Simulation summary

1. Sc5AlN6 (C2/m), +2% biaxial strain in the (001) plane: PET-OMat-S (machine-learned potential) average volume per atom 11.4 Å³ per atom
2. TiMn2 (P63/mmc), +1.5% uniaxial strain along [1-100]: rSCAN DOS within ~0.4 eV of E_F 1.197 states/eV per atom
3. In3GaSe2S2 (R3m, No. 160), +2% isotropic strain within the (0001) plane: PBE+D3(BJ) strain component in the direction normal to (0001) -1.463 %
4. ReMo3S5Te3 (P3m1, No. 156): PBE calculated VBM–CBM gap 0.00 eV
5. Ta2VC3 (Immm, No. 71), +1.5% isotropic strain within the (100) plane: PBEsol DOS within ~0.2 eV of E_F 0.423 states/eV per atom
6. NiMoSi (P-62m), at 3 GPa: PBEsol average volume per atom 12.6 Å³ per atom
7. YIn2BN4 (I4/mmm): MACE-MPA-0 (machine-learned potential) average volume per atom 12.6 Å³ per atom
8. ReMoO6 (P4/mmm), -1% uniaxial strain along [100]: PBEsol average volume per atom 13.2 Å³ per atom